Computed values

Formula  Space group  Case  Theory  Remark  Formation energy [eV]
LiHS  Pmc21  neutral S vacancy (site 2 of 2), 24-atom cell, from the pure elements  DFT-PBEsol  -  2.3
Si4CGe3  R3m  neutral Si monovacancy (V_{Si}) (site 1 of 4), 32-atom cell, chemical potentials of the pure elements  DFT (LDA)  doubtful: it includes the strain energy of another functional's geometry  2.3
TiS3  P21/m  neutral Ti vacancy, 32-atom cell, Ti-rich  rev-vdW-DF2  doubtful: it includes the strain energy of another functional's geometry  6.8
silver thioarsenate  P-43m  neutral As antisite on the S site (As_{S}), 32-atom cell, chemical potentials of the pure elements  PET-OMAD-S (machine-learned potential)  -  1.1
Bi3SbTe6  -  neutral Sb antisite on the Bi site (Sb_{Bi}) (site 1 of 3) in a sheet, 20-atom cell, chemical potentials of the pure elements  DFT-PBE  -  0.3
TiTaNbC3  P3m1  neutral Ta monovacancy (V_{Ta}), 24-atom cell, chemical potentials of the pure elements  DFT (r2SCAN)  doubtful: it includes the strain energy of another functional's geometry  5.4
boron nitride  Fmm2  neutral B monovacancy (V_{B}), 24-site supercell, μ_N at the N-rich limit  rev-vdW-DF2  -  7.3
indium monotelluride  R3m  neutral In monovacancy (V_{In}) (site 1 of 2), In-rich chemical potentials, 28 atoms per supercell, biaxial ε∥ = +1.2% in (0001)  PBE+D3(BJ)  doubtful  1.7
Au2Pb  Fd-3m  neutral Pb vacancy, 24-atom cell, Pb-rich  r2SCAN+rVV10  doubtful  0.9
BeTiCTe  R3m  neutral C monovacancy (V_{C}), 28-atom cell, chemical potentials of the pure elements  DFT-PBEsol  -  -2.1
PbSnSe2Te  R3m  neutral Te vacancy, 35-atom cell, from the pure elements  DFT (LDA)  doubtful: it includes the strain energy of another functional's geometry  0.8
paraelectric CDP  -  neutral Cs monovacancy (V_{Cs}), 32-atom cell, chemical potentials of the pure elements  MS2  doubtful: it includes the strain energy of another functional's geometry  5.3
HfZr5N6  P2/m  neutral interstitial O atom (O_{i}), 24-atom cell, chemical potentials of the pure elements  MACE-MPA-0 (machine-learned potential)  -  -0.4
HfTa2NbC3  R3m  neutral Nb antisite on the Ta site (Nb_{Ta}) (6-fold site), 28-atom cell, chemical potentials of the pure elements  DFT-PBE  -  0.1
As4P3Br3  -  neutral P monovacancy (V_{P}) (site 2 of 3) in a sheet, 30-atom cell, chemical potentials of the pure elements  DFT-PBE  doubtful  -0.1
MgZnO2  P3m1  neutral O vacancy (next to 1 Mg and 3 Zn), 36-atom cell, from the pure elements  MACE-MPA-0 (machine-learned potential)  -  4.7